Sr₂Ag₃In (space group Cm); HSE06; elastic Debye temperature: 172.6 K